Simulation summary

Si, pair made of a substitutional zinc impurity and a copper interstitial defect (Zn_Si–Cu_i), charge 0, spin 1/2, about Cs symmetry, nucleus: Si with 4 Si at 2.36 to 2.37 Å, 3.82 Å from the atom with the most spin, mean of 2 alike by PBEsol on HSE06 geometries (remark: the isotropic part lacks core polarization) → ²⁹Si isotropic hf coupling (A_xx + A_yy + A_zz)/3 -9.80 MHz, ²⁹Si dipolar hyperfine coupling T (A∥ = a_iso + 2T) -3.42 MHz